formula & symmetry & case & method & remark & result \\
\hline
TiNbWAl & P4mm & - & DFT-LDA & - & DOS within ~0.2 eV of EF 0.538 states/eV per atom; mean Fermi speed 2.873 10⁵ m/s \\
Pd₂Ta₃ & I4/mmm & ε_biax = -2% in the (001) plane & hybrid DFT (HSE06) & - & DOS within ~0.2 eV of EF 0.504 states/eV per atom; average in-plane stress (tensile positive) -5.589 GPa \\
AlNi₂Pd & P4/mmm & at 2.5 GPa & DFT (PBEsol) & - & DOS within ~0.2 eV of EF 0.883 states/eV per atom; mean Fermi speed 2.625 10⁵ m/s; spin polarisation near the Fermi level -36.93 %; highest spin moment of any atom 0.300 μB \\
CoMn₃Ni₄ & P4/mmm & +1.6% axial strain in the [110] direction & DFT (PBEsol) & not the ground state & DOS within ~0.2 eV of EF 1.327 states/eV per atom; spin polarisation near the Fermi level 11.90 %; highest spin moment of any atom 1.781 μB; E(ε) − E(0) 1.535 meV atom⁻¹; σ_uniaxial (tensile > 0) 2.893 GPa \\
AuCaLi & Imm2 & at 3 GPa & DFT (r2SCAN) & - & DOS within ~0.2 eV of EF 0.450 states/eV per atom \\
NiAs-type AlP & P6₃/mmc & at 4 GPa & hybrid DFT (HSE06) & - & DOS within ~0.2 eV of EF 0.096 states/eV per atom \\
SSe₃SnTi & P3m1 & - & DFT-LDA & - & DOS within ~0.2 eV of EF 0.159 states/eV per atom \\
AgCdSr₂ & Amm2 & constrained to the Sr₂AgZn lattice & DFT (PBEsol) & - & DOS within ~0.2 eV of EF 0.652 states/eV per atom; mean Fermi speed 4.243 10⁵ m/s \\
C₅Si₂Sn & Amm2 & - & hybrid DFT (HSE06) & - & DOS within ~0.2 eV of EF 0.155 states/eV per atom \\
YRhC2 & Amm2 & - & SCAN & - & DOS within ~0.2 eV of EF 0.179 states/eV per atom \\
β-ZrSi & Cmcm & - & DFT (r2SCAN) & - & DOS within ~0.2 eV of EF 0.269 states/eV per atom \\
AlPd₃ & Pm3̄m & - & hybrid DFT (HSE06) & - & DOS within ~0.2 eV of EF 0.561 states/eV per atom; mean Fermi speed 4.612 10⁵ m/s \\